crystal; system; functional; remark; stable charge across the gap of β-Ga2O3 [e]
O vacancy with added F near the interface of amorphous Al2O3 on β-Ga2O3(-201); 1.1 Å into the a-Al2O3 from interface 1; HSE06; "one site in one model; shallow levels aren't counted"; 1